{"compound": "Hf2TiS4Se2", "space_group": "P-3m1", "system": "substitutional bromine impurity at the selenium site (Br_Se), site fraction 1/8", "method": "mBEEF", "remark": "doubtful: it includes the strain energy of another functional's geometry", "substitutional energy [eV]": -0.02}
{"compound": "pyrochlore calcium pyrotantalate", "system": "substitutional bismuth impurity at the tantalum site (Bi_Ta), site fraction 1/8", "method": "hybrid DFT (HSE06)", "remark": "doubtful: it includes the strain energy of another functional's geometry", "substitutional energy [eV]": 8.34}
{"compound": "In2Ga6AsSb7", "space_group": "P1", "system": "Mg substituting for In (site 2 of 2), 1 in 6", "method": "SG4", "remark": "doubtful: it includes the strain energy of another functional's geometry", "substitutional energy [eV]": -0.07}
{"compound": "ordered Sb2Se0.5Te2.5", "space_group": "R3m", "system": "substitutional tin impurity at the antimony site (Sn_Sb) (site 2 of 4), site fraction 1/16", "method": "DFT (r2SCAN)", "remark": "doubtful: it includes the strain energy of another functional's geometry", "substitutional energy [eV]": -0.25}
{"compound": "Ni7Si", "space_group": "Fm-3m", "system": "substitutional indium impurity at the silicon site (In_Si), site fraction 1/4", "method": "DFT (PBEsol)", "substitutional energy [eV]": 1.95}
{"compound": "LaCoGe3", "space_group": "I4mm", "system": "substitutional gallium impurity at the germanium site (Ga_Ge) (5-fold site), site fraction 1/15", "method": "DFT (r2SCAN)", "substitutional energy [eV]": 0.01}
{"compound": "RbCoCl3 (rubidium cobalt trichloride)", "space_group": "P6_3/mmc", "system": "substitutional bismuth impurity at the cobalt site (Bi_Co), site fraction 1/6", "method": "DFT (PBEsol)", "substitutional energy [eV]": -0.61}
{"compound": "zinc orthosilicate-II", "system": "substitutional sodium impurity at the silicon site (Na_Si), site fraction 1/6", "method": "r2SCAN-L", "remark": "doubtful: it includes the strain energy of another functional's geometry", "substitutional energy [eV]": 10.07}
{"compound": "BS2 (boron disulfide)", "space_group": "P2_1/c", "system": "substitutional carbon impurity at the boron site (C_B) (site 2 of 2), site fraction 1/8", "method": "rVV10", "substitutional energy [eV]": 3.00}
{"compound": "LaAl2Ge2", "space_group": "P-3m1", "system": "substitutional cadmium impurity at the aluminum site (Cd_Al), site fraction 1/12", "method": "DFT (PBEsol)", "substitutional energy [eV]": 0.16}
{"compound": "HgCr2Se4 (mercury chromium selenide)", "space_group": "I4_1/amd", "system": "substitutional gold impurity at the mercury site (Au_Hg), site fraction 1/4", "method": "DFT (r2SCAN)", "substitutional energy [eV]": 0.75}
{"compound": "Y5SnS4", "space_group": "I4/m", "system": "substitutional selenium impurity at the sulfur site (Se_S), site fraction 1/12", "method": "DFT (PBEsol)", "substitutional energy [eV]": 0.48}
{"compound": "RuRh2Al3", "space_group": "P4/mmm", "system": "substitutional indium impurity at the aluminum site (In_Al) (8-fold site), site fraction 1/12", "method": "AM05", "remark": "doubtful: it includes the strain energy of another functional's geometry", "substitutional energy [eV]": 1.93}
{"compound": "TaGe2 (tantalum digermanide)", "space_group": "P3_212", "system": "substitutional silicon impurity at the germanium site (Si_Ge), site fraction 1/18", "method": "hybrid DFT (HSE06)", "substitutional energy [eV]": -0.28}
{"compound": "wurtz-stannite CZSiS", "system": "substitutional carbon impurity at the silicon site (C_Si), site fraction 1/4", "method": "optB88-vdW", "remark": "doubtful: it includes the strain energy of another functional's geometry", "substitutional energy [eV]": 3.96}
{"compound": "LiNi2P2", "space_group": "I4/mmm", "system": "substitutional cadmium impurity at the lithium site (Cd_Li), site fraction 1/5", "method": "optB86b-vdW", "remark": "doubtful: it includes the strain energy of another functional's geometry", "substitutional energy [eV]": 1.70}